{"formula": "CsK₂OsO₄", "sg": "I4̄m2", "xc": "r2SCAN meta-GGA", "volume per atom [Å3/atom]": 19.9}
{"formula": "BaLaAgS₃", "sg": "P2₁/m", "xc": "MACE-MPA-0 (machine-learned potential)", "K0 [GPa]": 54}
{"formula": "FrRuF6", "sg": "R-3m", "case": "(11-20) surface, 8.1 Å film", "xc": "DFT (PBEsol)", "max. atomic spin moment ms [μ_B]": 1.708}
{"formula": "ZrTaCr₂O₈", "sg": "Cmmm", "case": "F replacing O (next to 2 Cr and 1 Ta), substituted fraction x = 1/16", "xc": "r2SCAN meta-GGA", "unit-cell parameter a [Å]": 6.523, "b lattice parameter [Å]": 6.602, "c-axis length [Å]": 6.200, "⟨dNN⟩ (dopant site, 3-fold coordination) [Å]": 2.157, "lattice volume change on a per-atom basis [%]": 1.333}
{"formula": "HfTiNb₂Ge₂", "sg": "Fmm2", "xc": "BEEF-vdW", "N(E) within ~0.4 eV of EF [states/eV per atom]": 0.568}
{"formula": "niobium diselenide", "sg": "P6₃/mmc", "case": "As replacing Nb (site 1 of 2), substituted fraction x = 1/12", "xc": "rVV10", "N(E) within ~0.4 eV of EF [states/eV per atom]": 0.641}
{"formula": "LaPd₂Sn₂", "sg": "C2/m", "xc": "PET-OMat-S (machine-learned potential)", "volume per atom [Å3/atom]": 23.6}
{"formula": "Y2CuTe", "sg": "Cmcm", "case": "(110) surface, 7.9 Å film", "xc": "DFT-LDA", "work function φ [eV]": 3.28}
{"formula": "Rh₃Ga", "case": "film, in (111) orientation,, thickness ~13 Å, Al replacing the outermost Ga atoms", "xc": "HSE06 hybrid DFT", "work function φ [eV]": 4.87}
{"formula": "Mg₂Cd₄Se₅Te", "sg": "P3m1", "case": "Be replacing Mg (next to 3 Se and 1 Te), substituted fraction x = 1/8", "xc": "r2SCAN meta-GGA", "unit-cell parameter a [Å]": 4.325, "c-axis length [Å]": 21.20, "⟨dNN⟩ (dopant site, 4-fold coordination) [Å]": 2.407, "lattice volume change on a per-atom basis [%]": -1.528}
{"formula": "MgSc₅Ni₄", "sg": "P4/mmm", "case": "(110) surface plane, 4.5-Å-thick slab", "xc": "HSE06 hybrid DFT", "remark": "doubtful: it includes the strain energy of another functional's geometry", "specific surface energy [J/m2]": 1.20}
{"formula": "Pt₃Ge", "sg": "I4/mcm", "xc": "HSE12s", "volume per atom [Å3/atom]": 15.0}
{"formula": "SrLa₃Zn₂", "sg": "P4/mmm", "case": "(101) surface plane, 10.9-Å-thick slab", "xc": "HSE06 hybrid DFT", "remark": "doubtful: it includes the strain energy of another functional's geometry", "specific surface energy [J/m2]": 0.78}
{"formula": "TaNb₃As₂P₂", "sg": "P1", "case": "W replacing Nb (next to 2 As and 4 P), substituted fraction x = 1/9", "xc": "SCAN", "remark": "doubtful: it includes the strain energy of another functional's geometry", "substitutional energy [eV]": 1.58}
{"formula": "Mg2Y3Au3Zn", "sg": "Amm2", "case": "(010) surface, 19.5 Å film", "xc": "optB88-vdW", "remark": "doubtful: it includes the strain energy of another functional's geometry", "specific surface energy [J/m2]": 1.56}
{"formula": "AgZrPO₅", "sg": "C2/c", "case": "Ge replacing P, substituted fraction x = 1/4", "xc": "AM05", "total spin magnetic moment of the cell [μ_B]": 0.998, "max. atomic spin moment ms [μ_B]": 0.359}
{"formula": "BaYPd2Ga2", "sg": "P-3m1", "xc": "r2SCAN meta-GGA", "N(E) within ~0.2 eV of EF [states/eV per atom]": 0.736}
{"formula": "KFeO3", "sg": "R-3m", "xc": "r2SCAN meta-GGA", "N(E) within ~0.4 eV of EF [states/eV per atom]": 0.371}
{"formula": "Nb₃Si₂", "sg": "P4/mbm", "case": "Zr replacing Nb (6-fold site), substituted fraction x = 1/18", "xc": "optB86b-vdW", "N(E) within ~0.4 eV of EF [states/eV per atom]": 0.581}
{"formula": "Fe₂PtAu", "case": "film, in (110) orientation,, thickness ~8 Å, Ag replacing the outermost Au atoms", "xc": "DFT (PBEsol)", "N(E) within ~0.2 eV of EF [states/eV per atom]": 0.859, "spin polarization P close to the Fermi level [%]": -56.56, "max. atomic spin moment ms [μ_B]": 2.995}
{"formula": "Ti₂Se₃", "sg": "R3̄c", "case": "(101̄1) surface plane, 10.3-Å-thick slab", "xc": "r2SCAN+SOC", "ionisation energy [eV]": 5.09}
{"formula": "Cs₂K₂ZnSb₂", "sg": "R3̄m", "case": "Te replacing Sb, substituted fraction x = 1/8", "xc": "r2SCAN meta-GGA", "unit-cell parameter a [Å]": 6.366, "c-axis length [Å]": 28.95, "lattice volume change on a per-atom basis [%]": 1.790}
{"formula": "wurtzite-derived Mg₂PN₃", "case": "Cd replacing P, Cd doping level: 25%", "xc": "r2SCAN meta-GGA", "unit-cell parameter a [Å]": 9.834, "b lattice parameter [Å]": 5.677, "c-axis length [Å]": 5.013, "⟨dNN⟩ (dopant site, 4-fold coordination) [Å]": 2.108, "lattice volume change on a per-atom basis [%]": 8.156}
{"formula": "CuZn₂Al", "sg": "Pmmn", "case": "(100) surface plane, 8.6-Å-thick slab", "xc": "r2SCAN meta-GGA", "remark": "doubtful", "N(E) within ~0.2 eV of EF [states/eV per atom]": 0.240}
{"formula": "NbVO₅", "sg": "Pnma", "xc": "HISS", "calculated largest gap near EF [eV]": 4.025, "calculated HOMO-LUMO gap [eV]": 4.025}
{"formula": "V3Cr5", "sg": "P4/mmm", "xc": "r2SCAN+rVV10", "N(E) within ~0.2 eV of EF [states/eV per atom]": 0.593}
{"formula": "chalcopyrite cadmium tin arsenide", "sg": "I4̄2d", "case": "W replacing Cd, substituted fraction x = 1/8", "xc": "MACE-MPA-0 (machine-learned potential)", "substitutional energy [eV]": 2.69}
{"formula": "Au₆AgIn₃", "sg": "P2₁/m", "case": "neutral Ag on the In site (next to 7 Au and 1 In), 40-atom supercell", "xc": "DFT (PBEsol)", "mean outward displacement of first-shell atoms from the defect site [Å]": -0.043, "largest displacement of a host atom [Å]": 0.167}
{"formula": "Sr₅Au₂Ga", "sg": "Fmmm", "case": "Hg replacing Ga, substituted fraction x = 1/4", "xc": "r2SCAN meta-GGA", "substitutional energy [eV]": -0.37}
{"formula": "Zr3Ga5", "sg": "Cmcm", "xc": "vdW-DF2", "N(E) within ~0.4 eV of EF [states/eV per atom]": 0.429}
{"formula": "AgCu3Au4Sn4", "sg": "C2/m", "case": "(010) surface, 19.6 Å film", "xc": "HSE06 hybrid DFT", "remark": "doubtful: the k-mesh, or the interpolation on it, may be too coarse", "N(E) within ~0.2 eV of EF [states/eV per atom]": 0.369}
{"formula": "La₄CoBiSb", "sg": "Amm2", "xc": "AM05", "N(E) within ~0.4 eV of EF [states/eV per atom]": 0.700}